r²SCAN with half a core hole run on amorphous InGaZnO4 (cooled at 270 K/ps), O atom (neighbours Ga at 1.83 Å (which has 4 O), Ga at 1.86 Å (3 O), Zn at 1.97 Å (4 O); 3.02 Å from the defect) at an O vacancy (charge 0; the missing O was bonded to 1 In, 1 Ga and 1 Zn; nearest metals Zn at 1.3 Å, Ga at 2.0 Å, In at 2.4 Å, Ga at 3.2 Å and Ga at 3.5 Å), 1 eV broadening, energy scale calibrated to ZnO's measured peak (remark: such values missed their lab check; a learned potential made the glass) finished: O K-edge absorption onset at a cross section of 0.25 Mb = 531.85 eV, intensity-weighted mean energy of the O K-edge absorption (528–548 eV) = 539.08 eV, O K-edge XAS peak position (1st of 3 peaks) = 532.6 eV, O K-edge NEXAFS peak energy (2nd peak out of 3) = 537.1 eV, O K-edge XAS peak energy E_peak (3rd of 3) = 538.8 eV